DFT results

compound	space group	method	result
RuSbAs	P2₁/c	PET-OMAD-S (machine-learned potential)	B0 117 GPa
GaPS₂Se₂	P1	r²SCAN	ΔEf -0.4 eV per atom